Computed values

* beta-silicon carbide, Ir_{C} center, defect charge of +1: HSE06 (partly with r2SCAN force constants) + T-matrix (remark: not checked against measurements; the defect's scattering is probably a little low; a charged defect's resonance can depend on the cell's size; from a small supercell, whose images affect the defect strongly) lowest resonant phonon-scattering frequency, sharp or broad, from the scattering phase shifts 2.7 THz
* zinc blende Ge0.5Si0.5, Au_{Ge} center, ordered structure, +1 charge state: PBEsol (partly with r2SCAN force constants) + T-matrix (remark: not checked against measurements; rough, as its electronic state depends on the k-points; the real, disordered material conducts heat much less well; the force constants are rough) lowest resonant phonon-scattering frequency, sharp or broad, from the scattering phase shifts 1.2 THz
* wurtzite AlN (P63mc), Ni on Al's site, neutral, 3 unpaired electrons: PBEsol (partly with r2SCAN force constants) + T-matrix (remark: not checked against measurements; leaves out scattering by the defect's spin or reorientation) lowest resonant phonon-scattering frequency, sharp or broad, from the scattering phase shifts 5.2 THz